Simulation summary

According to GGA-PBEsol, orthorhombic Cu₃CrTe₂Se₂ (space group Cmm2) has an energy of mixing ΔE_mix (reference states: CrCu₃Se₄ and CrCu₃Te₄, both in space group P-43m) of 0.136 meV per atom, a Poisson's ratio (Voigt–Reuss–Hill average) of 0.290, a polycrystalline longitudinal sound velocity of 3.127 km/s, an isotropic aggregate VS of 1.700 km/s and an elastic Debye temperature θD of 199.4 K.